{"compound": "Sr2ZrHfO6", "space_group": "I4/m", "system": "+1.5% biaxial strain in the (110) plane", "method": "PBEsol", "E(ε) − E(0) [meV atom⁻¹]": 6.829, "average in-plane stress (tensile positive) [GPa]": 5.398}
{"compound": "WS2", "space_group": "P63/mmc", "system": "-0.8% biaxial strain in the (0001) plane", "method": "PET-OMAD-S+D3(BJ) (machine-learned potential)", "E(ε) − E(0) [meV atom⁻¹]": 2.169, "average in-plane stress (tensile positive) [GPa]": -2.682}
{"compound": "indium gallium arsenide (In2Ga3As5)", "space_group": "Imm2", "system": "biaxial ε∥ = -0.8%, (001) plane", "method": "PET-OMAD-S (machine-learned potential)", "E(ε) − E(0) [meV atom⁻¹]": 0.840, "average in-plane stress (tensile positive) [GPa]": -0.675}
{"compound": "NaBiF2Br2", "space_group": "P4mm", "system": "biaxial ε∥ = -1%, (001) plane", "method": "PBEsol", "E(ε) − E(0) [meV atom⁻¹]": 0.831, "average in-plane stress (tensile positive) [GPa]": -0.731}
{"compound": "scandium gallium nitride (Sc3Ga2N5)", "space_group": "I4/mmm", "system": "(100) in-plane biaxial strain of +3%, no out-of-plane cell relaxation", "method": "PET-MAD-S 1.6 (machine-learned potential)", "E(ε) − E(0) [meV atom⁻¹]": 29.21, "average in-plane stress (tensile positive) [GPa]": 13.74}
{"compound": "La4BiSb3", "space_group": "Pm-3m", "system": "-0.75% uniaxial strain along [001]", "method": "PBE", "E(ε) − E(0) [meV atom⁻¹]": 0.769, "σ_uniaxial (tensile > 0) [GPa]": -0.874}
{"compound": "Al3As2Sb", "space_group": "I-4m2", "system": "biaxial ε∥ = -1%, (001) plane", "method": "PET-OMAD-S (machine-learned potential)", "E(ε) − E(0) [meV atom⁻¹]": 1.445, "average in-plane stress (tensile positive) [GPa]": -0.921}
{"compound": "CaCuV4O12", "space_group": "P-1", "system": "+1.5% biaxial strain in the (001) plane", "method": "PET-OMat-S (machine-learned potential)", "E(ε) − E(0) [meV atom⁻¹]": 1.387, "average in-plane stress (tensile positive) [GPa]": 1.005}
{"compound": "cubic perovskite strontium titanium trioxide", "system": "biaxial ε∥ = +0.75%, (001) plane", "method": "rigid-ion Morse (force field)", "E(ε) − E(0) [meV atom⁻¹]": 1.061, "average in-plane stress (tensile positive) [GPa]": 1.855}
{"compound": "InN", "space_group": "F-43m", "system": "+3% uniaxial strain along [110], other dimensions held", "method": "PET-OMat-S (machine-learned potential)", "E(ε) − E(0) [meV atom⁻¹]": 9.312, "σ_uniaxial (tensile > 0) [GPa]": 5.992}
{"compound": "Ga2SiO5", "space_group": "Pnma", "system": "biaxial ε∥ = -2%, (010) plane", "method": "PBE", "E(ε) − E(0) [meV atom⁻¹]": 7.348, "average in-plane stress (tensile positive) [GPa]": -4.501}
{"compound": "A15 Mo3Ga", "system": "+0.75% uniaxial strain parallel to [001]", "method": "PET-OMat-S (machine-learned potential)", "E(ε) − E(0) [meV atom⁻¹]": 0.862, "σ_uniaxial (tensile > 0) [GPa]": 2.433}
{"compound": "α-gallium sesquioxide", "system": "biaxial ε∥ = -1.5%, (0001) plane", "method": "GFN1-xTB (tight binding)", "E(ε) − E(0) [meV atom⁻¹]": 4.407, "average in-plane stress (tensile positive) [GPa]": -4.636}
{"compound": "Ga3Al4PAs6", "space_group": "Cm", "system": "biaxial ε∥ = -1%, (100) plane", "method": "PET-MAD-S 1.6 (machine-learned potential)", "E(ε) − E(0) [meV atom⁻¹]": 2.173, "average in-plane stress (tensile positive) [GPa]": -1.561}
{"compound": "barium rhodium silver arsenide (BaRhAgAs2)", "space_group": "I-4m2", "system": "biaxial ε∥ = +3%, (001) plane", "method": "SevenNet-l3i5 (machine-learned potential)", "E(ε) − E(0) [meV atom⁻¹]": 5.152, "average in-plane stress (tensile positive) [GPa]": 1.264}
{"compound": "calcium indium silicide (CaIn2Si2)", "space_group": "P4mm", "system": "+1.5% uniaxial strain parallel to [001]", "method": "PBE+D3(BJ)", "E(ε) − E(0) [meV atom⁻¹]": 1.030, "σ_uniaxial (tensile > 0) [GPa]": 0.803}